Calculated properties

Compound  Space group  Case  Functional  Mean distance to the nearest neighbour [Å]
VNbO4  Cmm2  spins 120° spiral  PBEsol  1.954